First-principles data

compound	system	theory	remark	log10 of the forward rate constant in s⁻¹ (200 °C)	log10 of the forward rate constant in s⁻¹ (300 °C)	log10 of the forward rate constant in s⁻¹ (400 °C)
the reaction CH3CH2OH* → CH2CH2OH* + H* on Ru(0001) precovered with 4.9 C2H5 per nm²	1.02 nm² cell	harmonic transition-state theory on RPBE//rev-vdW-DF2	the layer has a lower arrangement that the search missed; the search may have missed a lower arrangement of the layer; the reactant is unbound in this method, so this means little	-2.3	0.2	2.0